DFT results

tetragonal Y2Sc2Si2N in I4/mmm, fixed Y2Sc2Ge2N cell | DFT-PBEsol | DOS within ~0.2 eV of EF 0.798 states/eV per atom
Sc2ZrAlC in P4/mmm | DFT-r2SCAN | V/N 18.2 Å^3/atom
LiNbO3-type zinc tin trioxide in R3c | DFT-PBEsol (remark: doubtful) | static dielectric constant ε0 16.6
ScNi2Si2 in Fmmm | DFT (LDA) | DOS within ~0.4 eV of EF 0.637 states/eV per atom
rhombohedral InGa3BSb5 in R3m | DFT-HSE06 | DOS within ~0.2 eV of EF 0.028 states/eV per atom
triclinic LiAgIn2SeS3 in P1 | DFT-HSE06 | enthalpy of formation -0.81 eV/atom
monoclinic Na3In3Se4S2 in C2/m | DFT-r2SCAN | me* 0.17 m₀
monoclinic ZrTiMo2N2 in Pm | DFT-r2SCAN | enthalpy of formation -0.91 eV/atom
monoclinic Au2ZnSnSeTe3 in Cm | DFT-r2SCAN | calculated band gap Eg 0.00 eV
orthorhombic CaLaMg4 in Immm | DFT-r2SCAN | V/N 29.2 Å^3/atom
Cu3Au-type VPt3, +2% [111] uniaxial strain | DFT-r2SCAN | DOS within ~0.2 eV of EF 0.931 states/eV per atom | spin polarisation of the electronic states near the Fermi level 60.06 % | max. atomic spin moment ms 1.742 μ_B | E_strained − E_unstrained 6.368 meV per atom | uniaxial normal stress (compression negative) 6.762 GPa; vs expt.: unstrained VPt3 (phase not stated): ordered moment 1 μB (for V, 1.7 K, atomically ordered)
tetragonal Nb2Pt in I4/mcm, under 12 GPa | AM05 | lowest q = 0 optical phonon frequency ν_opt (minus sign if imaginary) 87.39 1/cm
rhombohedral LiPbNO in R3m | DFT-PBEsol | single-crystal elastic constant C44 19.16 GPa | VRH Poisson's ratio 0.312 | polycrystalline longitudinal elastic wave velocity vl 3.949 km/s | transverse acoustic velocity vT in polycrystalline form 2.062 km/s | Debye temperature ΘD from the average sound velocity 281.5 K
monoclinic MgIn2O4 (magnesium indate) in P2_1/m | DFT-PBEsol | relative permittivity εr (electronic contribution, averaged over directions) 4.273 | polarization-averaged long-wavelength refractive index 2.067
tetragonal NiCu4 in I4/m, (001) biaxial strain, ε = -2.4% | DFT-HSE06 | lowest q = 0 optical phonon frequency ν_opt (minus sign if imaginary) 162.9 1/cm
orthorhombic HfTi2GeO8 in Immm | DSH | calculated minimum vertical band gap 4.410 eV
Ta3WAs4 in C2 | DFT-PBEsol (remark: without LO-TO splitting) | ω_max(Γ) 284 1/cm
tetragonal FeAsSiO in P4mm | DFT-PBEsol (remark: not the ground state) | calculated band gap Eg 0.00 eV
trigonal RbIrS2 in P-3m1, fixed KIrS2 cell | DFT-PBEsol (remark: without LO-TO splitting) | ω_max(Γ) 358 1/cm
LiNbSeO6 in R3 | DD-RSH-CAM | calculated band gap Eg 3.97 eV
orthorhombic In3AlP2Sb2 in Pmm2 | DFT-HSE06 | calculated minimum vertical band gap 0.788 eV
orthorhombic CsKCu2Cd2S4 in Cmm2 | LDA+U | me* 0.31 m₀
orthorhombic Ca3MgF8 in Immm | DD-RSH-CAM | calculated minimum vertical band gap 13.49 eV
orthorhombic CdSn3O4 in Amm2 | r2SCAN+D3(BJ) | maximum distance from Cd to its first-shell neighbors 2.266 Å